At the MACE-MPA-0 (machine-learned potential) level, P_N in Hf3AuN [R-3m] (1 of 7 replaced) shows a substitution energy E_sub of 3.8 eV.

According to HSE, Co substituting for Si in Si2GeSn [Fmm2] (1 in 16) (remark: doubtful) has a substitution energy E_sub of 1.9 eV.

At the vdW-DF2 level, Fe_Mn in MnAl12 [Im-3] (1 of 4 replaced) shows a substitution energy E_sub of 0.1 eV.

According to PET-OMat-S (machine-learned potential), Br_S (5-fold site) in Mn2SnS4 [Cmmm] (1 of 16 replaced) has a substitution energy E_sub of 0.2 eV.

According to PBEsol+D3(BJ), P_Se (site 4 of 4) in InGa2TeSe2 [P1] (1 of 12 replaced) (remark: doubtful: it includes the strain energy of another functional's geometry) has a substitution energy E_sub of 1.2 eV.

At the r²SCAN level, Re_Mn (site 2 of 3) in TaMn5Al4 [P4/mmm] (1 of 20 replaced) (remark: doubtful: the cells may be in different spin or electronic states, so their differences needn't come from the stated change) shows a substitution energy E_sub of -0.5 eV.

At the r²SCAN level, Ge substituting for Ga (next to 1 Ga and 3 Pt) in Y3PtGa3 [P-1] (1 in 12) shows a substitution energy E_sub of -0.2 eV.

According to SevenNet-0 (machine-learned potential), Cl_F in RbF2 [I4/mmm] (1 of 16 replaced) has a substitution energy E_sub of 0.2 eV.